DFT results

GGA-PBEsol predicts that the (0001) surface of alpha-quartz GeO2 (space group P3221) (7.6 Å film) has a conduction band minimum below the vacuum level of 5.4 eV.
r2SCAN+D3(BJ) predicts that a (110)-oriented surface of beta-brass (ZnCu) (space group Pm3̄m) (8.4 Å film) (remark: doubtful) has a density of states within about 0.2 eV of the Fermi energy of 0.333 states/eV per atom.
GGA-PBEsol predicts that a (010)-oriented surface of Ta₂W (space group Fmmm) (4.6 Å film) has a mean distance to the closest neighbouring atom of 2.680 angstrom, a slab thickness between the outermost nuclei of 2.224 angstrom and a minimum interatomic distance of 2.550 angstrom.
PET-OMat-S (machine-learned potential) predicts that a substitutional In impurity at the Si site (site 2 of 2) in NiSi₃P₄ (space group I4̄2m) (1 in 12) has an energy of substitution of 0.5 eV.
MACE-MPA-0 (machine-learned potential) predicts that In₂Zn (space group I4/mcm) has an E_form of 0.0 eV per atom.
GGA-PBE predicts that a (001)-oriented surface of B27 TiSi (5.0 Å film) has a WF of 4.3 eV.
vdW-DF-C09 predicts that a substitutional Bi impurity at the Ni site in Ni₂SiO₄ spinel (1 in 8) (remark: doubtful: it includes the strain energy of another functional's geometry) has an energy of substitution of 1.9 eV.
GGA-PBE predicts that a neutral Ta vacancy (site 2 of 3) in Ta₂HfC₃ (space group P2/m) (24-atom cell) has a density of states within about 0.4 eV of the Fermi energy of 0.216 states/eV per atom.